Computed values

orthorhombic hafnium zirconate (HfZrO4) (space group No. 50)
functional: GGA-PBEsol
remark: without LO-TO splitting
highest zone-center phonon frequency: 711 cm⁻¹

orthorhombic GaB3N2Sb2 (space group No. 25)
functional: WC
density of states within about 0.2 eV of the Fermi level: 0.098 states/eV per atom